Simulation summary

Zn-Hf co-doped wurtzite GaN with 4.17% Zn and 4.17% Hf on the cation sites, zero stress, one Ga44Zn2Hf2N48 special quasirandom structure (SQS), single-domain
functional: LDA
remark: not checked against measurements
piezoelectric stress coefficient e33: 0.91 C/m2
piezoelectric stress coefficient e31: -0.47 C/m2
piezoelectric stress coefficient e15: -0.31 C/m2
effective thin-film piezoelectric coefficient e31,f: -0.73 C/m2

polar orthorhombic (Pca21) HfO2 with Gd on 12.5% of the cation sites and compensating vacancies on 3.12% of the O sites, (001) thin film under 0% epitaxial strain, equal biaxial, one Hf28Gd4O62 SQS supercell, single-domain, Cartesian 1 along the longest lattice vector of the polar cell, 3 along +P with fluorite as the zero of polarization
functional: r2SCAN
remark: not checked against measurements
piezoelectric stress coefficient e33: -0.85 C/m2
piezoelectric stress coefficient e31: -0.87 C/m2
piezoelectric stress coefficient e32: -1.11 C/m2
piezoelectric stress coefficient e15: 0.00 C/m2
piezoelectric stress coefficient e24: 0.60 C/m2

polar orthorhombic (Pca21) HfO2 with Al on 12.5% of the cation sites, Ge on 6.25% of the cation sites and compensating vacancies on 3.12% of the O sites, stress-free, one quasi-random Hf26Al4Ge2O62 cell, single domain, axis 1 the long one and 3 along the polarization as counted from fluorite
functional: HSE06
remark: not checked against measurements; the polar phase is strongly distorted
piezoelectric stress coefficient e33: -1.05 C/m2
piezoelectric stress coefficient e31: -1.55 C/m2
piezoelectric stress coefficient e32: -1.10 C/m2
piezoelectric stress coefficient e15: -0.47 C/m2
piezoelectric stress coefficient e24: 0.18 C/m2

wurtzite GaN with Li on 2.08% of the cation sites and Hf on 4.17% of the cation sites, stress-free, one quasi-random Ga45Hf2LiN48 cell, single domain
functional: LDA
remark: not checked against measurements
piezoelectric stress coefficient e33: 0.95 C/m2
piezoelectric stress coefficient e31: -0.48 C/m2
piezoelectric stress coefficient e15: -0.31 C/m2
effective thin-film piezoelectric coefficient e31,f: -0.75 C/m2

titanium-doped ZrO2 in the polar Pca2_1 phase, Ti on 6.25% of cation sites, (001) thin film under -2% epitaxial strain, equal biaxial, one Zr30Ti2O64 SQS supercell, single-domain, Cartesian 1 along the longest lattice vector of the polar cell, 3 along +P with fluorite as the zero of polarization
functional: LDA
remark: not checked against measurements
piezoelectric stress coefficient e33: -1.17 C/m2
piezoelectric stress coefficient e31: -0.79 C/m2
piezoelectric stress coefficient e32: -1.98 C/m2
piezoelectric stress coefficient e15: -0.06 C/m2
piezoelectric stress coefficient e24: 0.97 C/m2

wurtzite GaN with Sr on 4.17% of the cation sites and Si on 4.17% of the cation sites, stress-free, one quasi-random Ga44Sr2Si2N48 cell, single domain
functional: LDA
remark: not checked against measurements
piezoelectric stress coefficient e33: 0.80 C/m2
piezoelectric stress coefficient e31: -0.43 C/m2
piezoelectric stress coefficient e15: -0.35 C/m2
effective thin-film piezoelectric coefficient e31,f: -0.65 C/m2

polar orthorhombic (Pca21) HfO2 with Sn on 6.25% of the cation sites and uncompensated vacancies on 3.12% of the O sites, stress-free, one quasi-random Hf30Sn2O62 cell, single domain, axis 1 the long one and 3 along the polarization as counted from fluorite
functional: r2SCAN
remark: not checked against measurements
piezoelectric stress coefficient e33: -1.15 C/m2
piezoelectric stress coefficient e31: -1.98 C/m2
piezoelectric stress coefficient e32: -1.62 C/m2
piezoelectric stress coefficient e15: -0.39 C/m2
piezoelectric stress coefficient e24: 0.54 C/m2

polar orthorhombic (Pca21) ZrO2 with Ca on 3.12% of the cation sites and compensating vacancies on 1.56% of the O sites, (111) thin film under -3% epitaxial strain, equal biaxial, one Zr31CaO63 SQS supercell, single-domain, Cartesian 1 along the longest lattice vector of the polar cell, 3 along +P with fluorite as the zero of polarization
functional: r2SCAN
remark: not checked against measurements
piezoelectric stress coefficient e33: -2.45 C/m2
piezoelectric stress coefficient e31: -0.95 C/m2
piezoelectric stress coefficient e32: -2.45 C/m2
piezoelectric stress coefficient e15: -0.10 C/m2
piezoelectric stress coefficient e24: 0.79 C/m2

polar orthorhombic (Pca21) Hf0.25Zr0.75O2, stress-free, one Zr24Hf8O64 SQS, monodomain, 1 = long axis, 3 = polarization direction with fluorite as the nonpolar reference
functional: r2SCAN
remark: not checked against measurements
piezoelectric stress coefficient e33: -1.43 C/m2
piezoelectric stress coefficient e31: -1.90 C/m2
piezoelectric stress coefficient e32: -1.78 C/m2
piezoelectric stress coefficient e15: -0.30 C/m2
piezoelectric stress coefficient e24: 0.71 C/m2

In-doped wurtzite AlN with In on 33.3% of cation sites, (0001) film, biaxial strain ε = +3%, one Al32In16N48 quasirandom cell, no domain walls
functional: LDA
remark: not checked against measurements
piezoelectric stress coefficient e33: 1.93 C/m2
piezoelectric stress coefficient e31: -0.46 C/m2
piezoelectric stress coefficient e15: -0.25 C/m2
effective thin-film piezoelectric coefficient e31,f: -1.21 C/m2

polar orthorhombic (Pca21) Hf0.25Zr0.75O2 with Sc on 6.25% of the cation sites and compensating vacancies on 1.56% of the O sites, stress-free, one quasi-random Zr23Hf7Sc2O63 cell, single domain, axis 1 the long one and 3 along the polarization as counted from fluorite
functional: LDA
remark: not checked against measurements
piezoelectric stress coefficient e33: -1.50 C/m2
piezoelectric stress coefficient e31: -0.93 C/m2
piezoelectric stress coefficient e32: -1.50 C/m2
piezoelectric stress coefficient e15: -0.13 C/m2
piezoelectric stress coefficient e24: 0.75 C/m2

Ca-doped wurtzite ZnO with Ca on 25% of cation sites, (0001) film, biaxial strain ε = 0%, one Zn36Ca12O48 quasirandom cell, no domain walls
functional: LDA
remark: not checked against measurements
piezoelectric stress coefficient e33: 1.84 C/m2
piezoelectric stress coefficient e31: -0.65 C/m2
piezoelectric stress coefficient e15: -0.45 C/m2
effective thin-film piezoelectric coefficient e31,f: -2.04 C/m2

Sr-Ti co-doped wurtzite AlN with 25% Sr and 25% Ti on the cation sites, zero stress, one Al24Sr12Ti12N48 special quasirandom structure (SQS), single-domain
functional: PBEsol
remark: not checked against measurements
piezoelectric stress coefficient e33: 1.70 C/m2
piezoelectric stress coefficient e31: -0.31 C/m2
piezoelectric stress coefficient e15: -0.30 C/m2
effective thin-film piezoelectric coefficient e31,f: -1.22 C/m2

Li-P co-doped wurtzite GaN with 4.17% Li and 4.17% P on the cation sites, zero stress, one Ga44Li2P2N48 special quasirandom structure (SQS), single-domain
functional: r2SCAN+rVV10
remark: not checked against measurements
piezoelectric stress coefficient e33: 0.77 C/m2
piezoelectric stress coefficient e31: -0.43 C/m2
piezoelectric stress coefficient e15: -0.30 C/m2
effective thin-film piezoelectric coefficient e31,f: -0.62 C/m2

B-doped wurtzite AlN with B on 4.17% of cation sites, (0001) film, biaxial strain ε = +1%, one Al46B2N48 quasirandom cell, no domain walls
functional: r2SCAN
remark: not checked against measurements
piezoelectric stress coefficient e33: 1.63 C/m2
piezoelectric stress coefficient e31: -0.49 C/m2
piezoelectric stress coefficient e15: -0.18 C/m2
effective thin-film piezoelectric coefficient e31,f: -0.97 C/m2

wurtzite GaN with Sr on 25% of the cation sites and Ge on 25% of the cation sites, stress-free, one quasi-random Ga24Sr12Ge12N48 cell, single domain
functional: r2SCAN+rVV10
remark: not checked against measurements; the gap is narrow, which makes responses unsure
piezoelectric stress coefficient e33: 0.86 C/m2
piezoelectric stress coefficient e31: -0.21 C/m2
piezoelectric stress coefficient e15: -0.16 C/m2
effective thin-film piezoelectric coefficient e31,f: -0.53 C/m2

Y-doped wurtzite AlN with Y on 16.7% of cation sites, (0001) film, biaxial strain ε = +1%, one Al40Y8N48 quasirandom cell, no domain walls
functional: r2SCAN+rVV10
remark: not checked against measurements
piezoelectric stress coefficient e33: 1.97 C/m2
piezoelectric stress coefficient e31: -0.68 C/m2
piezoelectric stress coefficient e15: -0.32 C/m2
effective thin-film piezoelectric coefficient e31,f: -1.51 C/m2

cerium-doped Hf0.25Zr0.75O2 in the polar Pca2_1 phase, Ce on 3.12% of cation sites, stress-free, one Zr24Hf7CeO64 SQS, monodomain, 1 = long axis, 3 = polarization direction with fluorite as the nonpolar reference
functional: PBEsol
remark: not checked against measurements
piezoelectric stress coefficient e33: -1.57 C/m2
piezoelectric stress coefficient e31: -1.54 C/m2
piezoelectric stress coefficient e32: -1.71 C/m2
piezoelectric stress coefficient e15: -0.23 C/m2
piezoelectric stress coefficient e24: 0.75 C/m2

polar orthorhombic (Pca21) ZrO2 with N on 3.12% of the anion sites and F on 3.12% of the anion sites, unstressed Zr32O60N2F2 supercell, single-domain, long axis labelled 1, positive 3 along the polarization relative to the fluorite parent phase
functional: PBEsol
remark: not checked against measurements
piezoelectric stress coefficient e33: -1.25 C/m2
piezoelectric stress coefficient e31: -1.44 C/m2
piezoelectric stress coefficient e32: -1.64 C/m2
piezoelectric stress coefficient e15: -0.26 C/m2
piezoelectric stress coefficient e24: 0.70 C/m2

La-doped wurtzite Al0.83Sc0.17N with La on 4.17% of cation sites, zero stress, one Al38Sc8La2N48 special quasirandom structure (SQS), single-domain
functional: r2SCAN+rVV10
remark: not checked against measurements
piezoelectric stress coefficient e33: 1.81 C/m2
piezoelectric stress coefficient e31: -0.65 C/m2
piezoelectric stress coefficient e15: -0.39 C/m2
effective thin-film piezoelectric coefficient e31,f: -1.42 C/m2

polar orthorhombic (space group No. 29) ZrO2 with Al on 6.25% of cation sites, compensating V_O on 1.56% and uncompensated V_O on 1.56% of O sites, stress-free, one Zr30Al2O62 SQS, monodomain, 1 = long axis, 3 = polarization direction with fluorite as the nonpolar reference
functional: LDA
remark: not checked against measurements
piezoelectric stress coefficient e33: -1.36 C/m2
piezoelectric stress coefficient e31: -0.58 C/m2
piezoelectric stress coefficient e32: -1.39 C/m2
piezoelectric stress coefficient e15: -0.13 C/m2
piezoelectric stress coefficient e24: 0.99 C/m2

polar orthorhombic (Pca21) Hf0.5Zr0.5O2 with Ca on 3.12% of the cation sites and compensating vacancies on 1.56% of the O sites, (001) thin film under -2% epitaxial strain, equal biaxial, one Zr16Hf15CaO63 SQS supercell, single-domain, Cartesian 1 along the longest lattice vector of the polar cell, 3 along +P with fluorite as the zero of polarization
functional: r2SCAN
remark: not checked against measurements; functionals disagree widely
piezoelectric stress coefficient e33: -0.58 C/m2

polar orthorhombic (Pca21) ZrO2 with Be on 6.25% of the cation sites and compensating vacancies on 3.12% of the O sites, stress-free, one Zr30Be2O62 SQS, monodomain, 1 = long axis, 3 = polarization direction with fluorite as the nonpolar reference
functional: LDA
remark: not checked against measurements
piezoelectric stress coefficient e33: -1.06 C/m2
piezoelectric stress coefficient e31: -0.71 C/m2
piezoelectric stress coefficient e32: -1.18 C/m2
piezoelectric stress coefficient e15: -0.08 C/m2
piezoelectric stress coefficient e24: 0.63 C/m2

cerium-doped ZrO2 in the polar Pca2_1 phase, Ce on 25% of cation sites, stress-free, one Zr24Ce8O64 SQS, monodomain, 1 = long axis, 3 = polarization direction with fluorite as the nonpolar reference
functional: HSE06
remark: not checked against measurements; the polar phase is strongly distorted; functionals disagree widely
piezoelectric stress coefficient e33: -0.56 C/m2

Mg-Ti co-doped wurtzite GaN with 8.33% Mg and 8.33% Ti on the cation sites, (0001) film, biaxial strain ε = 0%, one Ga40Mg4Ti4N48 quasirandom cell, no domain walls
functional: LDA
remark: not checked against measurements
piezoelectric stress coefficient e33: 1.05 C/m2
piezoelectric stress coefficient e31: -0.47 C/m2
piezoelectric stress coefficient e15: -0.28 C/m2
effective thin-film piezoelectric coefficient e31,f: -0.80 C/m2

Gd-doped wurtzite GaN with Gd on 33.3% of cation sites, (0001) film, biaxial strain ε = +3%, one Ga32Gd16N48 quasirandom cell, no domain walls
functional: LDA
remark: not checked against measurements
piezoelectric stress coefficient e33: 2.17 C/m2
piezoelectric stress coefficient e31: -0.51 C/m2
piezoelectric stress coefficient e15: -0.19 C/m2
effective thin-film piezoelectric coefficient e31,f: -1.62 C/m2

polar Pca2₁ phase of ZrO2 with 3.12 cat.% Gd and F on 1.56% of anion sites, stress-free, one Zr31GdO63F SQS, monodomain, 1 = long axis, 3 = polarization direction with fluorite as the nonpolar reference
functional: r2SCAN+rVV10
remark: not checked against measurements
piezoelectric stress coefficient e33: -1.65 C/m2
piezoelectric stress coefficient e31: -1.65 C/m2
piezoelectric stress coefficient e32: -1.88 C/m2
piezoelectric stress coefficient e15: -0.25 C/m2
piezoelectric stress coefficient e24: 0.73 C/m2

Mg-doped wurtzite ZnO with Mg on 33.3% of cation sites, (0001) film, biaxial strain ε = +3%, one Zn32Mg16O48 quasirandom cell, no domain walls
functional: PBEsol
remark: not checked against measurements
piezoelectric stress coefficient e33: 2.10 C/m2
piezoelectric stress coefficient e31: -0.50 C/m2
piezoelectric stress coefficient e15: -0.34 C/m2
effective thin-film piezoelectric coefficient e31,f: -2.25 C/m2

Lu-doped wurtzite GaN with Lu on 8.33% of cation sites, (0001) film, biaxial strain ε = 0%, one Ga44Lu4N48 quasirandom cell, no domain walls
functional: PBEsol
remark: not checked against measurements
piezoelectric stress coefficient e33: 0.98 C/m2
piezoelectric stress coefficient e31: -0.47 C/m2
piezoelectric stress coefficient e15: -0.28 C/m2
effective thin-film piezoelectric coefficient e31,f: -0.78 C/m2

polar orthorhombic (Pca21) Hf0.5Zr0.5O2 with Ga on 6.25% of the cation sites and compensating vacancies on 1.56% of the O sites, stress-free, one quasi-random Hf15Zr15Ga2O63 cell, single domain, axis 1 the long one and 3 along the polarization as counted from fluorite
functional: PBEsol
remark: not checked against measurements
piezoelectric stress coefficient e33: -1.18 C/m2
piezoelectric stress coefficient e31: -1.39 C/m2
piezoelectric stress coefficient e32: -1.53 C/m2
piezoelectric stress coefficient e15: -0.24 C/m2
piezoelectric stress coefficient e24: 0.92 C/m2

Mg-W co-doped wurtzite GaN with 25% Mg and 8.33% W on the cation sites, zero stress, one Ga32Mg12W4N48 special quasirandom structure (SQS), single-domain
functional: PBEsol
remark: not checked against measurements
piezoelectric stress coefficient e33: 1.01 C/m2
piezoelectric stress coefficient e31: -0.37 C/m2
piezoelectric stress coefficient e15: -0.26 C/m2
effective thin-film piezoelectric coefficient e31,f: -0.71 C/m2

Zn- and Mo-codoped o-ZrO2 (Pca2₁), Zn at 3.12% and Mo at 3.12% of the cation sublattice, stress-free, one Zr30ZnMoO64 SQS, monodomain, 1 = long axis, 3 = polarization direction with fluorite as the nonpolar reference
functional: HSE06
remark: not checked against measurements
piezoelectric stress coefficient e33: -1.75 C/m2
piezoelectric stress coefficient e31: -2.95 C/m2
piezoelectric stress coefficient e32: -2.14 C/m2
piezoelectric stress coefficient e15: -0.47 C/m2
piezoelectric stress coefficient e24: 0.52 C/m2